Computed values

Si(111), with one H on each top Si atom, then modified (added HCl: 5.2 per nm²), recoil ejection of SiCl3 from the surface, kick along the outward normal to the group SiCl3 as a whole, which has 1 Si-Si bond to the surface and whose Si lies 1.72 Å below the highest atom, 1.15 nm² cell at 0 K, one trajectory after a recoil of 6.102 eV, the departing fragment being the kicked atoms with any ligands that hung on them, less any that have broken away; r²SCAN molecular dynamics; normal kinetic energy of the departing fragment at 185.59 fs: 0.56 eV
initially clean Al(100) with 3.1 F atoms added per nm², recoil ejection of AlF from the surface, kick along the outward normal to the group AlF as a whole with ligands that it shared with its neighbours, which has 7 Al-Al and 1 F-Al bonds to the surface and whose Al lies 3.82 Å below the highest atom, 1.27 nm² cell at 0 K, one trajectory after a recoil of 5.907 eV, the departing fragment being the kicked atoms with any ligands that hung on them, less any that have broken away; r²SCAN molecular dynamics; normal kinetic energy of the departing fragment at 155.12 fs: 0.33 eV; normal kinetic energy of the departing fragment at 194.35 fs: 0.48 eV; normal kinetic energy of the departing fragment at 249.92 fs: 0.09 eV; normal kinetic energy of the departing fragment at 312 fs: 0.44 eV; normal kinetic energy of the departing fragment at 347.32 fs: 0.18 eV
initially bare Cu(111), then modified (added H: 1.5 per nm²), recoil ejection of Cu from the surface, kick along the outward normal to the Cu atom, which has 9 Cu-Cu and 1 Cu-H bonds to the surface and lies 0.96 Å below the highest atom, 0.66 nm² cell at 0 K, one trajectory after a recoil of 4.851 eV, the departing fragment being the kicked atoms with any ligands that hung on them, less any that have broken away; r²SCAN molecular dynamics; normal kinetic energy of the departing fragment at 145.99 fs: 0.47 eV; normal kinetic energy of the departing fragment at 192.19 fs: 0.29 eV